DFT results

When ordered Zr<sub>0.5</sub>Ti<sub>1.5</sub>NbSb (I4mm) is calculated with PBEsol, the polycrystalline longitudinal elastic wave velocity v<sub>l</sub> is 5.475 km s⁻¹, the speed of sound (shear waves, polycrystal) is 2.986 km s⁻¹ and the elastic-constant Debye temperature T<sub>D</sub> is 376.1 K. When Ca<sub>4</sub>AgAu<sub>3</sub>Pb<sub>8</sub> (I-42m) is calculated with r²SCAN, the DOS near E<sub>F</sub> (about ±0.4 eV) is 0.442 states/eV per atom and the excess enthalpy over a mechanical mixture of P4/nmm CaAgPb<sub>2</sub> and P4/nmm CaAuPb<sub>2</sub> is -1.259 meV atom⁻¹. We ran rVV10 on TaW<sub>3</sub>S<sub>4</sub>Se<sub>4</sub> (Pm) and found that its DOS near E<sub>F</sub> (about ±0.4 eV) is 0.309 states/eV per atom. We ran PBEsol on the (110) facet of Nb<sub>3</sub>MoRu (Cmcm) (8.7 Å thick layer) and found that its surface energy is 2.94 J/m^2.